Calculated properties

According to HSE06, Cs4Ba2Cl4IBr3 [Amm2] has a formation energy of -2.2 eV per atom.

According to PBEsol, Sc4CBiPb [Cmcm] (remark: doubtful: it relaxed to a cell whose proportions differ from the given one's by over 8%) has a formation energy of -0.7 eV per atom.

According to r²SCAN+rVV10, potassium zinc antimonide (K4ZnSb2) [R-3m] has a formation energy of -0.5 eV per atom.

According to PET-MAD-S 1.6 (machine-learned potential), Hg5Se2Te3 [I-4m2] has a formation energy of -0.2 eV per atom.